PBEsol run on Co2RuSi2 (No. 139), +2% biaxial strain in the (001) plane, other dimensions held finished: total magnetic moment per atom = 0.18 Bohr magnetons per atom